{"compound": "Cs5 P3 Sn1", "space_group": "No. 12", "method": "DFT (r2SCAN)", "κ_L along the highest-κ direction at room temperature (r2SCAN, BTE) [W/(m K)]": 0.37}
{"compound": "Zn2InPS2", "space_group": "Pca21", "system": "temperature: 300", "method": "r²SCAN+rVV10", "κ_L along the highest-κ direction at room temperature (r2SCAN, BTE) [W/(m K)]": 20.97, "average LTC at room temperature excluding isotope scattering, from r2SCAN Boltzmann transport calculations [W/(m K)]": 19.31, "four-phonon contribution to the total scattering rate of heat-carrying phonons at room temperature (BTE, r2SCAN) [%]": 15.0, "MFP below which phonons contribute 50% of κ_lat at room temperature (r²SCAN, BTE) [nm]": 366.9, "phononic thermal conductivity κ_ph parallel to the crystallographic a axis at room temperature from the BTE at the r2SCAN level [W/(m K)]": 17.83, "r2SCAN lattice thermal conductivity κ_L in the b direction at room temperature from the phonon Boltzmann equation [W/(m K)]": 17.62}
{"compound": "S2 Te7", "space_group": "No. 5", "method": "r²SCAN+rVV10", "κ_L along the highest-κ direction at room temperature (r2SCAN, BTE) [W/(m K)]": 1.60}
{"compound": "zincblende beryllium telluride", "system": "temperature: 300", "method": "DFT (r2SCAN)", "κ_L along the highest-κ direction at room temperature (r2SCAN, BTE) [W/(m K)]": 77.35, "average LTC at room temperature excluding isotope scattering, from r2SCAN Boltzmann transport calculations [W/(m K)]": 152.78, "four-phonon contribution to the total scattering rate of heat-carrying phonons at room temperature (BTE, r2SCAN) [%]": 10.1, "MFP below which phonons contribute 50% of κ_lat at room temperature (r²SCAN, BTE) [nm]": 162.3, "phononic thermal conductivity κ_ph parallel to the crystallographic a axis at room temperature from the BTE at the r2SCAN level [W/(m K)]": 77.35, "r2SCAN lattice thermal conductivity κ_L in the b direction at room temperature from the phonon Boltzmann equation [W/(m K)]": 77.35}